First-principles data

According to r2SCAN, Rb₂Pt₂Ge [Immm, orthorhombic] has a B_0 of 47 GPa.